## wurtzite GaN (P63mc), Fe on Ga's site next to a vacancy of Ga, net spin 3 μB at charge +1 and 2 μB at charge 0
DD-r2SCAN results
remark: the spin is unsure; may be a broken-symmetry spin state; such values missed their lab check
relaxation energy (charge +1, from the geometry of charge 0): 0.58 eV
Huang Rhys factor (charge +1, from the geometry of charge 0): 15
effective phonon energy (charge +1, along the +1/0 configuration coordinate): 34 meV
relaxation energy (charge 0, from the geometry of charge +1): 0.41 eV
Huang Rhys factor (charge 0, from the geometry of charge +1): 10
effective phonon energy (charge 0, along the +1/0 configuration coordinate): 31 meV

## cobalt interstitial in amorphous Y2Si2O7, most stable site in each amorphous cell, cell-averaged
DFT (r2SCAN) results
remark: not checked against measurements; a learned potential made the glass
transition level above valence band (+3/+2): 0.41 eV
transition level above valence band (+2/+1): 2.72 eV
transition level above valence band (+1/-1): 3.52 eV

## dicobalt hexacarbonyl tert-butylacetylene adsorbed on bare β-Si3N4(0001), molecular adsorption, coverage 0.67 nm⁻²
HSE06-D3//r2SCAN+rVV10 results
remark: not checked against measurements; partly dissociated, with a bond stretched by over 18%; the surface is metastable, as it has a lower form; at best metastable, as a reacted form is lower in r2SCAN+rVV10; a bond of the surface opens
adsorption energy (negative if bound): -8.38 eV

## GaAs, Co at an interstitial site (Co_{i}), charge +1, spin 1, about Td symmetry, nucleus: Ga with 4 As at 2.41 to 2.49 Å and 1 Co at 2.57 Å, 2.57 Å from the atom with the most spin, mean of 4 alike
r2SCAN on HSE06 geometries results
net spin on the atom (in its Voronoi cell): 0.003 electrons

## gaseous InCl2(PH3), name: dichloro(phosphine)indium
G0W0@ωB97X-D3(BJ)//ωB97X-D3(BJ) results
remark: not checked against measurements
binding energy of occupied level 1 (counted from the highest, with levels of like energy grouped): 8.3 eV
binding energy of occupied level 2 (counted from the highest, with levels of like energy grouped): 10.8 eV
binding energy of occupied level 3 (counted from the highest, with levels of like energy grouped): 11.0 eV
binding energy of occupied level 4 (counted from the highest, with levels of like energy grouped): 11.3 eV
binding energy of occupied level 5 (counted from the highest, with levels of like energy grouped): 11.5 eV
binding energy of occupied level 6 (counted from the highest, with levels of like energy grouped): 11.9 eV

## A-La2O3, substitutional Fe impurity at the La site (Fe_{La}), total magnetization (μB): 6 for q = +1, 5 for q = 0
DD-r2SCAN results
remark: the host itself traps this carrier about as well
transition level above valence band (+1/0): 1.23 eV
transition level below conduction band (+1/0): 4.80 eV

## gaseous Cr(CO)4(N2), name: tetracarbonyl(dinitrogen)chromium
ωB97M-V//ωB97X-D3(BJ) results
remark: not checked against measurements; far from the other functionals; the double hybrid and the other functionals disagree; a ground state's spin is unsure
adiabatic ionization energy: 6.92 eV

## clean Si0.75Ge0.25(001)-(2×1), coherently strained to the Si lattice constant (−1.0%), reaction Se (adatom) + Si (top layer) → Se (top layer) + Si (adatom) (an adatom's exchange into the top layer), surface cell area 2.36 nm²
r2SCAN+rVV10 results
remark: a bare dimer is flat rather than buckled in some state; one random arrangement of the alloy
zero-point correction to the activation barrier: -0.04 eV
zero-point correction to the reaction energy: -0.02 eV

## H_i in a-Sn-Zn-O (Sn:Zn = 1:1), q = -1, hydroxyl site: O coordinated by Sn (2.17 Å), Zn (2.17 Å), Zn (2.18 Å), next O 1.7 Å away from H
DFT (r2SCAN) results
remark: a learned potential made the glass; this method's wavenumbers just missed their lab check
harmonic O-H stretch wavenumber: 3064 cm-1
O-H bond length: 0.998 Å
Bader charge of H: 0.62 e

## ZnO, substitutional Ir impurity at the Zn site (Ir_{Zn}), most favourable atomic arrangement for each defect charge
DFT (r2SCAN) results
remark: not checked against measurements
lowest principal value of the elastic dipole (positive if it expands the crystal) (charge +3, Fermi level at the valence band top): 12.8 eV
middle principal value of the elastic dipole (positive if it expands the crystal) (charge +3, Fermi level at the valence band top): 18.7 eV
highest principal value of the elastic dipole (positive if it expands the crystal) (charge +3, Fermi level at the valence band top): 18.7 eV

## N2 adsorbed on bare Ni(111), coverage 1.20 per nm², intact
r2SCAN+rVV10 results
remark: this method missed its lab check
adsorption energy (negative if bound): -0.57 eV

## acac_ad + CH3OH_ad → Hacac_ad + CH3O_ad on the (100) surface of Rh, Hacac: acetylacetone (enol), acac: acetylacetonate
rev-vdW-DF2 results
remark: not checked against measurements
reaction energy (each species adsorbed separately): -0.39 eV